Compound, Symmetry, System, Method, Remark, Result, experiment
Ni3Pt (100), C2/m, 12.7 Å slab, PBE, -, mean density of states in a window of roughly ±0.2 eV centred on E_F 1.660 states/eV per atom; spin polarization ratio near the Fermi energy -77.23 %; maximum spin magnetic moment on a single atom 0.784 μ_B, -
Mo2CrB12, Immm, -, SevenNet-0 (machine-learned potential), -, compression modulus 247 GPa, -
Si2CO6, C2, "neutral H at an interstitial site (H_{i}), 36-atom simulation cell, with respect to the elemental phases", PBE+D4, doubtful: it includes the strain energy of another functional's geometry, defect formation energy 1.95 eV, -
Fe (001), Fm-3m, 3.4 Å slab, PBE, doubtful, mean density of states in a window of roughly ±0.2 eV centred on E_F 2.474 states/eV per atom, -
ferroelectric LiTaO3, R3c, "neutral Ta vacancy, 40-atom cell", PBE, -, calculated widest gap in the density of states around E_F 2.440 eV; calculated energy of the lowest unoccupied state relative to the highest occupied state 0.000 eV, undoped LiTaO3 (R3c): band gap = 4.7 eV
Ga6MnLa2, -, "film with its surfaces parallel to the (111) planes, approximately 10 Å thick, indexed in the ordered unit cell, with Cd on the outermost Ga sites", PBEsol, -, magnetization M 0.32 μB/atom, -
LaFeSi, P4/nmm, -, PBEsol, -, mean density of states in a window of roughly ±0.2 eV centred on E_F 0.907 states/eV per atom, -
α-SnO, P4/nmm, "atomically thin sheet, 3-layer stack", LDA, -, E_vac − E_CBM 4.26 eV, "SnO (P4/nmm): electron affinity = 3.8 eV (printed film about 4 nm thick, UPS)"
BaCaSn2O6, Fm-3m, -, rigid-ion Morse (force field), -, Debye temperature from elastic constants 535.4 K, -
Cd3Zn2S4Te, I-4m2, "neutral Te-on-Zn antisite defect (Te_{Zn}), 30-atom simulation cell, with respect to the elemental phases", LDA, doubtful: it includes the strain energy of another functional's geometry, defect formation energy 2.76 eV, -
ilmenite-type TiZnO3 (10-11), R-3, 8.4 Å slab, HSE06, -, calculated smallest valence-to-conduction band gap at the same k-point 4.458 eV, bulk TiZnO3 (R-3): band gap = 3.1 eV
Li4GeO4, Cmcm, "substitutional Sb on the Ge site (Sb_{Ge}), 1 of 4 replaced", PBE+U, -, M_tot per cell 1 μ_B; maximum spin magnetic moment on a single atom 0.261 μ_B, -